We ran r2SCAN+D3(BJ) on In6As5P [P31m, No. 157] (remark: doubtful: it includes the strain energy of another functional's geometry) and found that its E_f is -0.36 eV atom⁻¹.
We ran r2SCAN+SOC on Mg8ScPt6 [R-3] (remark: doubtful: it includes the strain energy of another functional's geometry) and found that its E_f is -0.78 eV atom⁻¹.
We ran hybrid DFT (HSE06) on CuGe2P3 [Imm2, No. 44] (remark: doubtful: it includes the strain energy of another functional's geometry) and found that its E_f is -0.13 eV atom⁻¹.
We ran OFR2 on HfSc5Rh4In6 [Amm2, No. 38] (remark: doubtful: it includes the strain energy of another functional's geometry) and found that its E_f is -0.70 eV atom⁻¹.
When K2Sr2Ge2O7 [P-3, No. 147] is calculated with hybrid DFT (HSE06), the E_f is -2.07 eV atom⁻¹.
When L10 TaIr is calculated with DFT (r2SCAN), the E_f is -0.64 eV atom⁻¹.
When Ba2In5AlGa2 [P-4m2, No. 115] is calculated with PET-OMAD-S (machine-learned potential), the E_f is -0.38 eV atom⁻¹.
We ran DFT (r2SCAN) on Fe2Co8Ni5Pd [Cm, No. 8] and found that its E_f is 0.00 eV atom⁻¹.
When Ta3Mo [P4/nmm, No. 129] is calculated with MACE-MPA-0 (machine-learned potential), the E_f is -0.11 eV atom⁻¹.
We ran DFT (r2SCAN) on Cu3Pd5Sn3 [Cm, No. 8] and found that its E_f is -0.31 eV atom⁻¹.
We ran rSCAN on ZnGeSbP [I212121, No. 24] (remark: doubtful: it includes the strain energy of another functional's geometry) and found that its E_f is -0.10 eV atom⁻¹.
We ran PET-MAD-S 1.6 (machine-learned potential) on Pd6Au5Ag [P2/m, No. 10] and found that its E_f is -0.08 eV atom⁻¹.